Computed values

We ran r2SCAN with the coupling to phonons on trigonal Ca<sub>3</sub>Rh<sub>5</sub>In [P-3m1] (spin-orbit: if heavy) and found that its Sommerfeld constant from r2SCAN with any spin-orbit coupling correction included is 13.71 mJ/(mol K²).
We ran r2SCAN on TlGe2Te3 [Imm2] and found that its theoretical bandgap is 0.00 eV.
We ran Slack's formula on r2SCAN's elastic constants on Ba2Re2O9 [Pnma] and found that its lattice thermal conductivity estimated with the Slack equation at 300 K is 0.3 W m⁻¹ K⁻¹.
As measured, GaO(OH) (α, Pnma) has an optical gap of 5.27 eV (direct allowed transition, sol-gel dip-coated film on quartz, UV-VIS absorption). When orthorhombic gallium oxide hydroxide (GaO(OH)) [Pmn2<sub>1</sub>] is calculated with r2SCAN, the theoretical bandgap is 2.35 eV.